First-principles data

O-site N dopant in a-InGaZnO4 (3 K/ps quench), O site, original bond lengths Ga–O 1.88 Å, Zn–O 2.02 and 2.10 Å, In–O 2.29 Å by HSE06 (relaxed in HSE06) (remark: a learned potential made the glass; not checked against measurements, and a related check on crystals missed; one site in one model) => transition level below conduction band (0/-1) 0.86 eV, transition level above valence band (0/-1) 1.80 eV
Br_N defect in a freestanding h-BN monolayer by r2SCAN+rVV10 + SOC (remark: the conduction band edge is a weakly bound state; such values missed their lab check) => transition level below conduction band (+2/+1) 6.13 eV, transition level below conduction band (+1/0) 5.41 eV, transition level below conduction band (0/-1) 0.49 eV
an O vacancy holding one H in amorphous In-Ga oxide (In:Ga = 2:1), mean over 3 sites with 2 In + 2 Ga around the site by HSE (remark: a learned potential made the glass; not checked against measurements; the RPA puts such levels lower in energy; leaves out sites that trap nothing; some of its traps are shallow in r2SCAN, and may ionise in a larger cell) => transition level below conduction band (+1/-1) -0.93 eV, transition level below conduction band (+1/-1, after any downhill hop at each charge) -1.11 eV